At the DFT-r2SCAN level, amorphous SiO2/largely crystalline HfO2 with an oxide layer of 50% La and 50% Ra (remark: a learned potential made the glass) shows a change in threshold voltage of -1.103 V, a thickness added by the inserted layer of 3.382 angstrom and an excess energy per cation over the crystalline oxide of -0.840 eV.

At the r²SCAN+rVV10 level, Ag(111) on AlF3(01−12) (rhombohedral trifluoride structure) (remark: this method failed a lab check: a work of adhesion's change between two substrates) shows an ideal work of separation (W<sub>sep</sub>) of 0.34 J/m^2, a work of adhesion (lesser of the work of separation and twice the metal surface energy) of 0.34 J/m^2 and a wetting angle θ of 136 degrees.

According to r²SCAN with HSE06 band edges, ZrGa2 on 3C-SiC(001) (remark: this method failed its lab check) has a φ<sub>Bn</sub> of 0.48 eV and a φ<sub>Bp</sub> of 1.74 eV.

At the r²SCAN+rVV10 with HSE06 band edges level, P63mc CdS(0001)A on P-3m1 Ge2Sb2Te5(0001) shows a valence band step from Ge<sub>2</sub>Sb<sub>2</sub>Te<sub>5</sub> to CdS of -0.91 eV and a conduction band step from Ge<sub>2</sub>Sb<sub>2</sub>Te<sub>5</sub> to CdS of 0.94 eV.

According to r²SCAN+rVV10, Sr<sub>2</sub>Si(001) on a RbLuO<sub>2</sub>(10-11) substrate has a separation work of 0.70 J/m^2, a shortest nearest-neighbour distance across the interface of 2.44 angstrom and an interfacial dipole shift of 3.13 eV.

At the r²SCAN+rVV10 level, Hf(10-11) on a ZnSe(110) substrate shows a shortest nearest-neighbour distance across the interface of 2.69 angstrom and an interfacial dipole shift of -0.01 eV.

According to r²SCAN+rVV10, P63/mmc Sr(0001) on R-3m Ba3As2O8(0001) (remark: this method failed a lab check: work of separation) has a separation work of 0.40 J/m^2.

At the r²SCAN+rVV10 level, Au(110) on a tetragonal PbTiO<sub>3</sub>(100) substrate shows a shortest nearest-neighbour distance across the interface of 2.32 angstrom and an interfacial dipole shift of 1.53 eV.

Measurements on Cu on ZnO find a Schottky barrier for electrons of 0.45 eV (300 K, n-type, highest reported value). According to r²SCAN with HSE06 band edges, Cu on ZnO(10-10) (remark: this method failed its lab check) has a φ<sub>Bn</sub> of 0.34 eV and a φ<sub>Bp</sub> of 2.16 eV.

At the r²SCAN+rVV10 level, GaF<sub>3</sub>(11-20) on a SrMg<sub>2</sub>As<sub>2</sub>(10-11) substrate shows a separation work of 0.89 J/m^2, a shortest nearest-neighbour distance across the interface of 1.90 angstrom and an interfacial dipole shift of 2.47 eV.

According to r²SCAN with HSE06 band edges, the interface between ScPd and GaAs(110) (remark: this method failed its lab check) has a φ<sub>Bn</sub> of 0.51 eV and a φ<sub>Bp</sub> of 0.72 eV.

At the r²SCAN+rVV10 level, BaAg<sub>2</sub>(011) on a MgF<sub>2</sub>(100) substrate shows a shortest nearest-neighbour distance across the interface of 2.62 angstrom and an interfacial dipole shift of -0.79 eV.

At the r²SCAN+rVV10 with HSE06 band edges level, Fm-3m K2Te(111) on I4/mmm Ba2ZrS4(001) shows a valence band step from Ba<sub>2</sub>ZrS<sub>4</sub> to K<sub>2</sub>Te of 0.00 eV and a conduction band step from Ba<sub>2</sub>ZrS<sub>4</sub> to K<sub>2</sub>Te of 1.42 eV.

According to r²SCAN+rVV10 with dielectric-dependent hybrid r²SCAN band edges, AlInAs<sub>2</sub>(100) [zincblende (110)] with a cubic CdSe(110) overlayer, lattice match 3 (remark: this method missed its lab check) has a valence band step from AlInAs<sub>2</sub> to CdSe of -0.89 eV and a conduction band step from AlInAs<sub>2</sub> to CdSe of -0.73 eV.

According to r²SCAN with HSE06 band edges, the interface between AuCu and diamond(111) (remark: this method failed its lab check) has a φ<sub>Bn</sub> of 3.90 eV and a φ<sub>Bp</sub> of 1.39 eV.

At the r²SCAN with HSE06 band edges level, the interface between Ta<sub>2</sub>Ni and Cd<sub>2</sub>SeTe(110) (remark: this method failed its lab check) shows a φ<sub>Bn</sub> of -0.31 eV and a φ<sub>Bp</sub> of 1.41 eV.